DFT results

At the HSE06 on r²SCAN geometries level, an In atom (neighbours O at 2.08, 2.18, 2.20, 2.31 and 2.34 Å; H at 1.81 Å; nearest metal Ga at 3.10 Å; 1.81 Å from the defect) at an O vacancy holding one H (charge +1; as H on metal; the missing O was bonded to 3 In; nearest metals In at 2.0 Å, In at 2.2 Å, In at 2.5 Å, Ga at 3.4 Å and In at 3.4 Å) in amorphous InGaO_x (In/Ga = 1/1) (remark: such values missed their lab check, which had only other elements; a learned potential made the glass) shows a ¹¹⁵In nuclear quadrupole coupling constant (C_Q) of -212 MHz and a quadrupolar asymmetry of 0.54. According to r²SCAN, an O atom (bonded to 1 In, 2 Ga and 1 Zn at 1.84 to 2.36 Å) in amorphous 1:3:6 indium-gallium-zinc oxide (defect-free, quenched sample 2) (remark: such values missed their lab check; a learned potential made the glass) has a NQCC C_Q for ¹⁷O of 3.38 MHz and a quadrupolar asymmetry of 0.48. According to rev-vdW-DF2, the reaction MoCl5* + SiI3* → MoCl4* + SiClI3* on Si-terminated Mo3Si(110) has a d_TS(Mo-Cl), breaking bond of 2.94 Å, a Cl–Si distance in the transition state, forming bond of 2.87 Å, a magnitude of the imaginary vibrational wavenumber at the saddle point, slab kept rigid of 97 cm⁻¹, a Q_ads^TS (Bader, net) of -1.77 e and a change in forward activation energy on including zero-point energy of -0.01 eV. At the ωB97X-D3(BJ) level, the transition state of the gas-phase ligand exchange TiF4 + SiH2Cl2 → TiHF3 + SiHCl2F (singlet path) shows a Ti-F distance (breaking bond) of 2.11 Å, a Mayer bond order for the Ti-F bond being cleaved of 0.31, a Si-H distance (breaking bond) of 1.61 Å, a Mayer bond order for the Si-H bond being cleaved of 0.54, a length of the forming Ti–H bond of 1.86 Å and a MBO of the forming Ti–H bond of 0.40. At the ωB97M-V/SMD//B3LYP-D4 with no outer waters and a literature proton hydration energy level, the loss of H⁺ from [Fe(OH)2(H2O)4]⁺ to give [Fe(OH)3(H2O)3] in water (remark: this method missed its lab check; the method's mean absolute error on like measurements is 4.1 log units) shows a pK_a at 25 °C of 5.0 and a standard Gibbs free energy of reaction at 25 °C of 28.7 kJ mol⁻¹. According to r²SCAN with semicore states, an In atom (bonded to 6 O at 2.08 to 2.26 Å) in low-density non-crystalline InGaZnO4 (mass density 5.24 g/cm³) (defect-free, quenched sample 6) (remark: such values missed their lab check, which had only other elements; a learned potential made the glass) has a ¹¹⁵In nuclear quadrupole coupling constant (C_Q) of -224 MHz. According to ωB97M-V//ωB97X-D3(BJ), the ReO2⁺ + F + 2e⁻ channel in electron ionization of gaseous ReO2F (remark: not checked against measurements; a ground state's spin is unsure) has a minimum energy thermochemically required for the reaction at 0 K of 15.40 eV. According to HSE06 on r²SCAN geometries, an O atom (bonded to 1 Ga and 2 Zn at 1.85 to 2.00 Å) in amorphous 2:1:1 indium-gallium-zinc oxide (defect-free, quenched sample 2) (remark: such values missed their lab check; a learned potential made the glass) has a NQCC C_Q for ¹⁷O of 5.92 MHz. According to binary-encounter-Bethe (BEB) theory on Hartree-Fock orbitals with an ωB97M-V threshold, gaseous Te(OH)(OiPr) (name: hydroxo(isopropoxo)tellurium) (remark: not checked against measurements) has a total ionization cross section at an incident electron energy of 70 eV of 15.4 Å², a total ionization cross section at an incident electron energy of 100 eV of 15.1 Å², a total ionization cross section at an incident electron energy of 200 eV of 12.1 Å², a total ionization cross section at an incident electron energy of 500 eV of 7.15 Å² and a total ionization cross section at an incident electron energy of 1000 eV of 4.34 Å². At the one-shot HSE06 on r²SCAN+rVV10 orbitals and geometries level, a free-standing HfO2 slab (parent phase: monoclinic P21/c, orientation: (-111), cation layers: 5) (with 1 × (O replaced by 2 Cl) on each face per 44 Å² cell) (remark: not checked against measurements; the k-mesh can miss a band edge) shows an ionization energy averaged over both surfaces of 8.25 eV, an E_ea averaged over the two sides of 2.95 eV and a theoretical bandgap (counting any surface states) of 5.30 eV. At the DFT-LDA level, O-deficient, La-doped monoclinic Hf0.5Zr0.5O2 (P21/c), 6.25% of cation sites holding La and 1.56% of O sites empty for charge neutrality (clamped to the polar phase's (001) plane at +2% biaxial strain, in its own lowest orientation, one quasi-random Hf15Zr15La2O63 cell) (remark: not checked against measurements) shows an energy difference from the polar Pca2_1 film, E − E_film(Pca2_1) of -42.0 meV per formula unit. At the optB88-vdW//rev-vdW-DF2 level, the reaction NiCp2(g) + 4 SiH3Cl(g) → NiSi2(s) + 2 CpH(g) + 2 SiCl2(g) + 5 H2(g) (remark: this method missed its lab check, putting depositions too far uphill) shows a ΔE_rxn (electronic) of 0.61 eV, a ΔG_rxn (200 °C, each gas at 1 bar) of -1.82 eV, a ΔG_rxn (300 °C, each gas at 1 bar) of -2.29 eV and a ΔG_rxn (400 °C, each gas at 1 bar) of -2.76 eV. According to transition-state theory on HSE06-D3(BJ)//r²SCAN+rVV10, the reaction [C5H8O2]H* + RuO4 → [C5H8O2]ORuO2(OH)* at a full inhibitor layer of pivalic acid (bound by tBuCOOH + OH* → C5H9O2* + H2O; 2.8 per nm²), less one molecule per cell, on amorphous SiO2 with 4.1 OH per nm² (1.45 nm² cell, gas at 10 Pa) (remark: not checked against measurements; its electronic state is in doubt; one patch of a glass that a learned potential made; the slab has a lower form; with estimated vibrations) has a log10(net TOF / s⁻¹) at 150 °C, without competing reactions of -8.2, a log10(net TOF / s⁻¹) at 250 °C, without competing reactions of -6.5 and a log10(net TOF / s⁻¹) at 350 °C, without competing reactions of -5.3. At the scalar-relativistic ωB97M-V level, a two-atom system of uncharged N and Ca in free space (lowest electronic state found, relative to the separate atoms) (remark: not checked against measurements; the basis may hold a barely bound electron too tightly) shows an E_int at R = 0.5 Å of 383.7 eV. At the PBEsol ΔSCF on r²SCAN+rVV10 geometries level, an N atom (in C4H15HfN4; bonded to 2 H and N; accepting an H bond from N) of the adsorbed product of the step N-Hf(NMe2)3* + N2H4 → N-Hf(NMe2)2(NHNH2)* + HNMe2 (earlier: Hf(NMe2)4 binds at N-H and loses NMe2 as HNMe2) on β-Si3N4(0001) surface with 6.0 NH2 and 6.0 NH groups per nm² (coverage 0.67 per nm²) (remark: not checked against measurements; the product may have lower forms) shows a ΔBE(N 1s) vs. N bonded to 2 H and N in N2H4(g) of -2.20 eV. At the r²SCAN level, layered hexagonal AlN (layers constrained to be planar) co-doped with 8.33% Zn on the cation sublattice and 8.33% O on the anion sublattice (stress-free, one quasi-random Al44Zn4N44O4 cell) (remark: not checked against measurements) shows a cell parameter a of 3.300 Å and a c of 4.184 Å. According to RPBE//rev-vdW-DF2, the fragmentation of adsorbed SiCl3OH into SiCl3 and OH adspecies on Si-terminated t-WSi2(112) (remark: the saddle is mainly another motion than the bond's breaking) has an apparent activation barrier, referenced to the gas-phase reactant of 0.93 eV. At the r²SCAN+rVV10//rev-vdW-DF2 level, MoOCl3 adsorbed on Si-terminated tetragonal MoSi2(112) precovered with 12.1 O per nm² (1.24 nm² cell) (remark: the same calculation in rev-vdW-DF2 missed its lab check on clean surfaces; the surface itself rearranges; it may split as it lands; an adsorbed state may be short-lived; the layer has a lower arrangement that the search missed; may include a further rebuilding of the surface; it binds differently on the clean surface) shows an adsorption energy difference from the bare surface (positive if weaker) of 2.67 eV. At the r²SCAN+rVV10 level, a free-standing (111) film of 5 cation layers cut from polar orthorhombic (Pca21) Hf0.5Zr0.5O2 (polar axis c, Hf and Zr in alternate planes, 1×2 cell, with 1 × (F⁻ added on the positive face and O replaced by F on the negative face) per 91 Å² cell) (remark: not checked against measurements) shows a mean M–(μ_4-O) bond distance on the face with negative bound charge of 2.19 Å and an avg. O Bader charge (bound to 4 cations, negative polar face) of -1.33 e. According to harmonic transition-state theory on r²SCAN+rVV10//rev-vdW-DF2, the reaction Rh(C2H4)2(Cp)* → Rh(C2H4)(Cp)* + C2H4* on Rh(111) precovered with 5.7 NH per nm² (1.57 nm² cell) (remark: the same calculation in rev-vdW-DF2 missed its lab check on clean surfaces' barriers; the slab's lower magnetic state isn't used; may be too fast, as any rise to the separated fragments isn't counted) has a log10 k_fwd (s⁻¹) at 200 °C of -2.5, a log10 k_fwd (s⁻¹) at 300 °C of 0.5, a log10 k_fwd (s⁻¹) at 400 °C of 2.7 and a base-10 logarithm of the reaction probability per incident gas molecule at 300 °C, if not blocked by the layer of -8.3. According to HSE, C at an interstitial site in zircon-type HfSiO4 (in the lowest form on its migration path) (remark: a rival form or path lies close; not checked against measurements) has a lowest principal elastic dipole moment at charge -2 and E_F = E_v (positive sign: defect expands the lattice) of 11.0 eV, an elastic dipole tensor, middle principal component, q = -2, E_F at VBM, positive if the defect expands the lattice of 15.2 eV and a highest elastic dipole principal value for the defect with charge -2, Fermi level at the top of the valence band (expansion positive) of 23.1 eV. At the rev-vdW-DF2 level, the sublimation 1/2 Cu2(iPr-amd)2(s) → CuC8H17N2(g) (molecular crystal, space group C2/c, 4 formula units per primitive cell) (remark: this method missed its lab check on differences between like compounds) shows a vibrational zero-point energy of the vapour relative to the solid of -8.4 kJ mol⁻¹. At the harmonic transition-state theory on rev-vdW-DF2 level, the reaction Al(C2H5)Br2(a) → Al(C2H5)Br(a) + Br(a) on Al-terminated γ-TiAl(110) (remark: this method missed its lab check on barriers) shows a log10 k_fwd (s⁻¹) at 200 °C of 11.6, a log10 k_fwd (s⁻¹) at 300 °C of 11.8, a log10 k_fwd (s⁻¹) at 400 °C of 11.9, a log10(k_rev/s⁻¹) at 300 °C, per site at unit coverages of 12.0 and a log10 of the reactive sticking probability at 300 °C of 0.0. At the RPBE//r²SCAN+rVV10 level, the reaction Ru(cymene)(chd) → RuC16H20* + H* + H* (in which further bonds part too; Ru(cymene)(chd) = (1,3-cyclohexadiene)(p-cymene)ruthenium) on W(110) (clean surface) (1.13 nm² cell) (remark: r2SCAN+rVV10 missed its lab check on barriers; crowded by its periodic images; from a constrained structure, not a true saddle; the adsorbed molecule has a nearly broken bond) shows a transition-state energy relative to the adsorbed state of 0.45 eV.